DFT results

We ran DFT (PBE) on Cr4ZrVC4 (C2/m) and found that its V/N is 10.5 A^3/atom.

We ran PET-OMat-S (machine-learned potential) on MnCo3 (Pm-3m) and found that its V/N is 10.3 A^3/atom.